Calculated properties

monoclinic Br1 Cl1 Li1 O2 [C2/m, monoclinic]; r2SCAN; ε∞: 2.86
SnBH3S [P3m1]; r2SCAN+rVV10; magnetization M: 0.0 μ_B/atom
rhombohedral Co1 O6 Sc3 [R3, rhombohedral]; r2SCAN+rVV10; calculated density: 4.50 g/cc; energy above the lowest-energy combination of other phases: 96 meV atom⁻¹; crystal binding energy relative to isolated atoms: 6.66 eV atom⁻¹
hexagonal Hg3 Lu1 [P63/mmc, hexagonal]; r2SCAN+rVV10; magnetization M: 0.0 μ_B/atom
cubic Ag1 Sb1 Sn1 [P213, cubic]; PBEsol; magnetization M: 0.0 μ_B/atom
KLaO2 [R-3m]; r2SCAN; calculated smallest direct gap: 4.24 eV
cubic Tl3PS4 (thallium tetrathiophosphate) [I-43m, cubic]; HSE06; calculated band gap: 2.7 eV; vs experiment: Tl3PS4 (Pnma): band gap = 2.0 eV (from S K emission and absorption edges, error 0.2 eV, X-ray emission and absorption)
hexagonal In3 Y5 [P63/mcm, hexagonal]; r2SCAN; volume: 29 Å3/atom
hexagonal Li1 Na1 Te1 [P63mc, hexagonal]; r2SCAN+rVV10; calculated band gap: 2.9 eV
trigonal C2 Hf3 Nb1 Pb2 [P3m1, trigonal]; r2SCAN; calculated density: 12.56 g/cc; energy above the lowest-energy combination of other phases: 34 meV atom⁻¹; crystal binding energy relative to isolated atoms: 6.42 eV atom⁻¹; DOS(EF): 0.41 per eV per atom
monoclinic As1 O2 S4 Sb3 [P21, monoclinic]; r2SCAN+D4, averaged at 300 K; direction-averaged hole mass: 1.07 mₑ
rhombohedral ordered CuSe0.25S0.75 [R-3m, rhombohedral]; r2SCAN+rVV10; degree of current spin polarization (negative when minority-spin dominated): 0.0 %; √⟨v_F²⟩: 5.20 10⁵ m/s; ωp,min over all directions: 1.39 eV; ρ × λ: 17.8 10⁻¹⁶ Ω m²; ρ0λ along the optimal transport axis: 12.5 10⁻¹⁶ Ω m²; ρ0λ along the worst transport axis: 127.8 10⁻¹⁶ Ω m²